compound  symmetry  method  remark  E_mix (ref. CoNiSi and RuNiSi, both Pnma) [meV per atom]
CoRuNi2Si2  Pmn21  vdW-DF-C09  doubtful  27.46